First-principles data

formula & symmetry & system & method & remark & result \\
\hline
BaCl$_{2}$F$_{2}$Sr & Imma & - & SevenNet-l3i5 (machine-learned potential) & - & cell volume per atom 22.5 Å3/atom \\
FeMnO$_{2}$(001) slab & I4$_{1}$/amd & 4.5 Å thick & GGA-PBE & - & mean nearest-neighbor separation 2.146 Å; film thickness t from the outermost nuclear positions 2.486 Å; minimum distance between any two atoms 2.127 Å \\
GaS & P$\bar{6}$m2 & 2D sheet, 4-layer slab & PBE+D3(BJ) & - & m$_{e}$* 0.46 m₀ \\
PtSiTi(010) slab & Pnma & 3.8 Å thick & CHGNet 0.3.0+D3(BJ) (machine-learned potential) & - & surface energy γ 1.63 J m-2 \\
MoN$_{4}$Nb$_{2}$Ti & P$\bar{6}$m2 & Mo-site Sb, substituted fraction x = 1/4 & r2SCAN+rVV10 & - & DOS within ~0.4 eV of E$_{F}$ 0.471 states/eV per atom \\
ZrN & P63/mmc & (10-10) surface, 5.5 Å film & GGA-PBEsol & - & surface energy γ 1.66 J m-2 \\
1T-PdTe$_{2}$(11$\bar{2}$0) slab & - & 10.1 Å thick & GGA-PBEsol & - & vacuum work function 4.69 eV \\
SnSi3 & Cmcm & (001) surface, 4.0 Å film, hydrogen-capped & GGA-PBEsol & - & conduction band minimum below the vacuum level 3.04 eV \\
As$_{2}$Ni$_{4}$Zr & P4$_{2}$/mnm & - & DFT-LDA & - & computed VBM–CBM gap 0.00 eV \\
AlInN$_{3}$Y & P3m1 & - & SevenNet-0+D3(BJ) (machine-learned potential) & - & cell volume per atom 11.8 Å3/atom \\
L10 PtNi & P4/mmm & - & GGA-PBEsol & - & DOS within ~0.2 eV of E$_{F}$ 1.941 states/eV per atom \\
delafossite AgInO$_{2}$ & R$\bar{3}$m & neutral F interstitial defect, periodic cell with 28 atoms & PW91 & doubtful: the moment doesn't fit the electron count, so bands are partly filled on this k-mesh & total spin magnetic moment of the cell 0.890 μB; maximum site-projected spin moment 0.112 μB \\